DFT results

monoclinic thallium yttrium actinium sulfide (Tl2YAcS4) [P2/m, No. 10]; r2SCAN+rVV10; effective mass of electrons 1.20 m0
orthorhombic cesium lithium uranium telluride (CsLiUTe3) [Cmcm, No. 63]; r2SCAN+rVV10; effective mass of electrons 3.00 m0
triclinic C14H20CoN18S2 [P-1, No. 2]; r2SCAN+rVV10; effective mass of electrons 37.00 m0
monoclinic lithium manganese bromide (Li2Mn2Br7) [C2/m, No. 12]; r2SCAN+U+rVV10; effective mass of electrons 1.70 m0